DFT results

formula  system  functional  remark  result
clean Ir(111) surface  surface Ir atom (bonded to 9 Ir, and to Si of the adsorbate; 0.1 Å above the adsorbate-free surface's top heavy atom; one of 2 alike) beside intact adsorbed SiF2, adsorbed at an areal density of 0.98/nm²  r2SCAN on r2SCAN+rVV10 geometries  -  Bader atomic charge q(Ir) in the electronic ground state -0.51 e; Q<sub>Bader</sub> of Ir (final state, incl. core-hole charge) -0.62 e
antipolar orthorhombic (Pbca) ZrO2 with Sr on 6.25% of the cation sites and compensating vacancies on 3.12% of the O sites, with the dopants filling adjacent cation planes in turn, normal to the polar phase's c axis  Zr<sub>30</sub>Sr<sub>2</sub>O<sub>62</sub> supercell, zero stress  DFT-LDA  not checked against measurements  energy referenced to the polar Pca21 structure -5.1 meV per formula unit
gaseous AsS⁺  singlet, cation of: arsenic monosulfide  ωB97X-D3(BJ)  -  E<sub>ZPE</sub> 0.045 eV; harm. freq. 729 1/cm
cubic In<sub>2</sub>O<sub>3</sub>  nitrogen dopant on an oxygen site, neutral charge state with 1 unpaired electron  HSE06 (partly with r2SCAN force constants) + T-matrix and Boltzmann transport  the same calculation in r2SCAN missed its lab check; leaves out scattering by the defect's spin or reorientation  κ<sub>lat</sub>(300 K) at a defect concentration of 1×10¹⁷ cm⁻³ 12.8 W/(m·K); lattice component of the thermal conductivity at room temperature with 1 × 10¹⁸ defects per cm³ 12.7 W/(m·K); lattice thermal conductivity κ<sub>l</sub> (300 K, 1e19 defects/cm³) 12.7 W/(m·K); phononic thermal conductivity at room temperature with 1 × 10²⁰ defects per cubic centimeter 12.1 W/(m·K); lattice thermal conductivity (LTC) with 1 × 10^21 defects/cm^3 at room temperature 9.41 W/(m·K)
MgO  magnesium vacancy defect neighboring hydrogen in an interstitial position, charge 0, spin 1/2, about C4v symmetry, nucleus: O with 5 Mg at 2.14 to 2.23 Å, with the most spin  PBEsol on HSE06 geometries  HSE06, which gave the structure, may spread the hole too far  isotropic hyperfine parameter a for ¹⁷O -21.1 MHz; anisotropic part b of the ¹⁷O hyperfine interaction (A∥ = a<sub>iso</sub> + 2b) -66.8 MHz; ¹⁷O C<sub>Q</sub> -7.82 MHz; net unpaired spin inside the atomic Voronoi polyhedron 0.458 electrons
MoS<sub>2</sub> in the monolayer limit  one impact of a neutral 25 eV Ar atom, incident along the normal, on a line that passes 1.44 Å from S at the top and 1.89 Å from S at the top, slab at 0 K  r2SCAN molecular dynamics  one trajectory, not a mean  final kinetic energy E<sub>k</sub> of the atoms left behind after a 687 fs simulation 6.58 eV; rise in the system's potential energy when the run ends at 687 fs 6.61 eV; dissipated energy E<sub>diss</sub> from damping that mimics the surrounding solid (end of run, 687 fs) 4.48 eV
single gas-phase pair of neutral N and Fe atoms  lowest-energy electronic solution found  scalar-relativistic r2SCAN  -  highest occupied one-electron energy level at an internuclear separation of 0.125 Å -5.34 eV; highest occupied one-electron energy level at an internuclear separation of 0.15 Å -5.22 eV; highest occupied one-electron energy level at an internuclear separation of 0.2 Å -4.46 eV; highest occupied one-electron energy level at an internuclear separation of 0.25 Å -4.24 eV; highest occupied one-electron energy level at an internuclear separation of 0.3 Å -4.35 eV; highest occupied one-electron energy level at an internuclear separation of 0.35 Å -4.53 eV
gaseous GeMe3Cl  -  PBE0-D3(BJ)  -  r(Ge-C) between the central atom and the ligand 1.938 Å; r(Ge-Cl) between the central atom and the ligand 2.183 Å; intrinsic atomic orbital (IAO) charge of the central Ge atom 1.07 e; Bader charge of the central Ge atom 1.69 e